First-principles data

TiAuZnAl (space group Pmmm) was studied in DFT-r2SCAN, where its electric field gradient Vzz at Au equals 14.5 ×10²¹ V/m² and its η of the EFG at Au equals 0.61.
SnCr2SrO6 (space group R3) was studied in r2SCAN + SOC, where its magnetocrystalline anisotropy K equals -0.082 MJ/m³ and its magneto-crystalline anisotropy energy E_MCA equals -0.029 meV per magnetic atom.
Within r2SCAN with HSE06 band edges, a thulium substitutional on magnesium (TmMg) in TiMg6O8 (space group Fm-3m) (in the growth that favours it most) (remark: further charges may be stable) is found to have a formation energy (EF = Eg/2) of -0.20 eV.
Cu2O3 (space group R-3c) was studied in DFT-r2SCAN, where its magnon band width equals 195 meV, its maximum magnon velocity equals 58 km/s and its velocity of the slowest spin waves equals 17 km/s.
Within r2SCAN + SOC, electrons in Ba2MgUO6 (space group Fm-3m) (remark: The undoped crystal's own electrons and holes change the coefficient by 10 μV/K or more up to 10¹⁸ per cm³ at 900 K, and the second set's often at heavier doping and lower temperature too. Those values hang on the gap, and on giving electrons and holes the same relaxation time. r2SCAN usually makes a gap too narrow. HSE06 gives these bands a gap of 3.63 eV; The electrons are so heavy that they may hop rather than move in bands, which the calculation assumes) is found to have a thermopower S with 1e+21 carriers/cm³ at 600 K of -218 uV/K.
Within DFT-r2SCAN, Ba3PuO6 (space group P21/c) is found to have an absolute value of the spin moment μS at the Pu site (SOC included) of 0.11 μ_B.
Within r2SCAN + SOC, Ga4Rh3Mn (space group P4/mmm) is found to have a m_orb(Mn) for M ∥ c of 0.026 μ_B and an orbital magnetic moment of manganese with spins along the a axis of 0.007 μ_B.
Within DFT-r2SCAN, WRu2Ir (space group Ama2) is found to have a η of the EFG at W of 0.07, an electric field gradient Vzz at Ir of -8.69 ×10²¹ V/m², a η of the EFG at Ir of 0.33, a magnitude of e²qQ/h at the Ir site of 171 MHz and a frequency of the uppermost Ir NQR line of 87.3 MHz.
Within DFT-r2SCAN, NbTiZr (space group I212121) is found to have a mean atomic volume of 19.8 Å3/atom.
Within r2SCAN + SOC, Mn2SiB2 (space group Cmmm) is found to have a magnetocrystalline anisotropy K of 0.13 MJ/m³ and a magneto-crystalline anisotropy energy E_MCA of 0.018 meV per magnetic atom.
Within DFT-r2SCAN, Na6PdAu2 (space group R-3m) is found to have a magnitude of e²qQ/h at the Au site of 283 MHz and a frequency of the uppermost Au NQR line of 142 MHz.
Within DFT-r2SCAN, Cr2MoV3 (space group P4/mmm) is found to have a velocity of the slowest spin waves of 75 km/s.